Calculated properties

crystal; symmetry; case; functional; remark; result; experiment
GaSi3C3N; Pm; In substituting for Ga, 1 in 4; PBEsol; -; "computed widest gap near the Fermi level 2.468 eV; computed gap between filled and empty levels 2.468 eV"; -
SiO2; Ibam; -; AM05; -; "computed widest gap near the Fermi level 5.872 eV; computed gap between filled and empty levels 5.872 eV"; SiO2 (amorphous, fused silica): band gap 9.0 eV (298 K)
CsInBr3; R-3; -; r²SCAN+D4+SOC; -; "computed widest gap near the Fermi level 1.114 eV; computed gap between filled and empty levels 1.114 eV"; -
Zr6S3Se8Cl; -; ultrathin sheet, long dopant–dopant distance; HSE06; doubtful: the k-mesh, or the interpolation on it, may be too coarse; computed widest gap near the Fermi level 0.944 eV; -